Computed values

According to DFT (r2SCAN), monoclinic calcium palladium oxide Ca<sub>2</sub>Pd<sub>3</sub>O<sub>8</sub> (C2/m) has a clamped-ion dielectric permittivity ε(∞) of 6.23, a lattice contribution to the static dielectric constant of 4.39, a refractive index n of 2.50, a birefringence magnitude of 0.621, a sub-gap reflectivity R of 0.183 and an electronic polarizability of 25.1 Å³ per formula unit.
According to r2SCAN+rVV10, monoclinic CuSeO<sub>3</sub> (copper(II) selenite) (P2<sub>1</sub>/c) (at 600 K) has an intragranular κ<sub>lat</sub> along the a axis (grain size 100 nm) of 1.8 W m-1 K-1, a b-axis lattice thermal conductivity of a single 100 nm grain of 2.2 W m-1 K-1 and a single-grain lattice thermal conductivity κ<sub>l</sub> (c axis, 100 nm grain) of 2.8 W m-1 K-1.
According to DFT (r2SCAN), Ag2InAlSe4 (I-4) has a powder d<sub>eff</sub> of 28.5 pm/V, a maximum SHG coefficient d for parallel pump and harmonic polarizations of 39.0 pm/V and a Miller coefficient of 0.132 pm/V.
At the DFT (r2SCAN) level, tetragonal cesium silver fluoride CsAgF<sub>3</sub> (I4/mcm) (at 300 K) shows a median group velocity of heat-carrying phonons along the direction of lowest thermal conductivity of 1.2 km/s and a median heat-carrier lifetime in the least thermally conductive direction of 4.8 ps.
According to DFT (r2SCAN), monoclinic HgWO<sub>4</sub> (mercury(II) tungstate) (C2/c) (at 600 K) has a median heat-carrier MFP of 6.3 nm, a median speed of heat-carrying phonons of 1.8 km/s and a median relaxation time τ of the heat carriers of 3.9 ps.
According to r2SCAN + spin-orbit coupling, monoclinic PtSeO<sub>3</sub> (P2<sub>1</sub>/m) has an intrinsic Seebeck coefficient at 900 K with DOS scattering of -558 uV/K.
According to r2SCAN+U, triclinic barium yttrium molybdenum oxide Ba<sub>2</sub>YMoO<sub>6</sub> (P-1) has a mean vibrational wavenumber of the Ba sublattice of 93 cm-1, a mean vibrational wavenumber of the Y sublattice of 207 cm-1, a mean vibrational wavenumber of the Mo sublattice of 256 cm-1 and a mean vibrational wavenumber of the O sublattice of 356 cm-1.
According to r2SCAN + spin-orbit coupling, electrons in HgZnSe2 (Cm) (remark: The undoped crystal's own electrons and holes change the coefficient by 10 μV/K or more up to 10¹⁸ per cm³ at 900 K, and the second set's often at heavier doping and lower temperature too. Those values hang on the gap, and on giving electrons and holes the same relaxation time. r2SCAN usually makes a gap too narrow. HSE06 gives these bands a gap of 0.84 eV) has a 300 K Seebeck coefficient when doped to 1e+18 carriers per cubic centimeter of -135 uV/K and a 300 K Seebeck coefficient when doped to 1e+19 carriers per cubic centimeter of -45 uV/K.
According to DFT (r2SCAN), MnAlSi (I4mm) (remark: signs depend on the cell's orientation) has a d15 coefficient of 3.9 pC/N, a d31 coefficient of 2.1 pC/N and a d33 coefficient of -8.3 pC/N.
According to DFT (r2SCAN), orthorhombic calcium lead hydride Ca<sub>3</sub>PbH<sub>2</sub> (Cmcm) has an avg. on-site spring constant k of Ca of 76 N/m, an avg. on-site spring constant k of Pb of 54 N/m and an avg. on-site spring constant k of H of 57 N/m.
According to DFT (r2SCAN), tetragonal intermetallic NiPt<sub>3</sub> (P4/mmm) (remark: without LO-TO splitting) has a highest phonon wavenumber at q = 0 (without LO–TO splitting) of 244 cm-1.
According to r2SCAN+rVV10 and r2SCAN, spinel CdY<sub>2</sub>Se<sub>4</sub> has a Fröhlich α (electrons) of 0.861, an electron polaron binding energy E<sub>p</sub> of 23 meV, an electron-polaron mass m<sub>pol</sub> of 0.24 m0, a Frohlich coupling strength for holes of 1.68, a polaron binding energy for holes of 45 meV and a polaron effective mass m<sub>p</sub>* (holes) of 1.3 m0.
At the r2SCAN+U+rVV10 level, FeKBr3 (Pnma) shows a mean vibrational wavenumber of the K sublattice of 107 cm-1, a mean vibrational wavenumber of the Fe sublattice of 145 cm-1 and a mean vibrational wavenumber of the Br sublattice of 104 cm-1.
At the r2SCAN + spin-orbit coupling level, electrons in MgSc2HfS6 (R3) shows a 300 K Seebeck coefficient when doped to 1e+18 carriers per cubic centimeter of -678 uV/K, a 300 K Seebeck coefficient when doped to 1e+19 carriers per cubic centimeter of -481 uV/K, a 300 K Seebeck coefficient when doped to 1e+20 carriers per cubic centimeter of -288 uV/K and a 300 K Seebeck coefficient when doped to 1e+21 carriers per cubic centimeter of -126 uV/K.
According to r2SCAN and r2SCAN+rVV10, InAl2Sb3 (Cc) has a static k value of 12.9.
At the HSE06 + spin-orbit coupling level, monoclinic germanium arsenide shows a ratio of electrical conductivity to relaxation time at 600 K without doping of 0.00071 ×10¹⁸ per Ω m s and a ratio of electrical conductivity to relaxation time at 900 K without doping of 0.031 ×10¹⁸ per Ω m s.
According to DFT (r2SCAN), HoMoO4Cl (C2/m) (at 300 kelvin) has an intragranular κ<sub>lat</sub> along the a axis (grain size 100 nm) of 1.6 W m-1 K-1, a b-axis lattice thermal conductivity of a single 100 nm grain of 1.5 W m-1 K-1 and a single-grain lattice thermal conductivity κ<sub>l</sub> (c axis, 100 nm grain) of 1.8 W m-1 K-1.
According to DFT (r2SCAN), Y3Si6N11 (P4bm) has a centre wavenumber of the strongest Raman band of 209 cm-1, a percentage of the total Raman spectral area in the strongest line of 26, a Raman efficiency of the strongest peak of 120 ×10⁻⁹ per cm per sr, a Raman efficiency summed over all modes of 440 ×10⁻⁹ per cm per sr and a mean ε<sub>∞</sub> of 4.83.
According to hybrid DFT (HSE06), Ba4TiIrO8 (Cmmm) has a clamped-ion dielectric permittivity ε(∞) of 4.80, a refractive index n of 2.19, a birefringence magnitude of 0.057, a sub-gap reflectivity R of 0.139 and an electronic polarizability of 28.7 Å³ per formula unit.
At the r2SCAN and r2SCAN+rVV10 level, Rb3SmP2S8 (P21) shows a static k value of 7.8.
At the DFT (r2SCAN) level, hexagonal Pb<sub>7</sub>Br<sub>2</sub>F<sub>12</sub> (P-6) shows a maximum electronic contribution to the Pockels coefficient of 0.13 pm/V.
At the DFT (r2SCAN) level, MgGeAs2 (I-42d) (at 300 K) shows a κ<sub>L</sub> of 16 W m-1 K-1, a lattice thermal conductivity κ<sub>pure</sub> of isotopically pure material of 16 W m-1 K-1, a lattice contribution to the thermal conductivity with 100 nm grains of 6.8 W m-1 K-1, a thermal diffusivity α (lattice only) of 10 mm²/s, a heat capacity at constant volume (C<sub>v</sub>) of 1.55 MJ/(m³ K) and an anharmonic phonon line width in % of frequency (heat-capacity-weighted average) of 0.60.
According to HSE06 + spin-orbit coupling, n-type carriers in monoclinic barium phosphide BaP<sub>3</sub> (P2<sub>1</sub>/c) has a maximum PF/τ at room temperature of 26 ×10¹⁰ W/(m K² s), a maximum PF/τ at 600 K of 47 ×10¹⁰ W/(m K² s) and a maximum PF/τ at 900 K of 57 ×10¹⁰ W/(m K² s).
At the DFT (r2SCAN) level, CaSnV2O8 (C2/m) (at 600 K) shows an intragranular κ<sub>lat</sub> along the a axis (grain size 100 nm) of 1.8 W m-1 K-1, a b-axis lattice thermal conductivity of a single 100 nm grain of 2.8 W m-1 K-1 and a single-grain lattice thermal conductivity κ<sub>l</sub> (c axis, 100 nm grain) of 1.9 W m-1 K-1.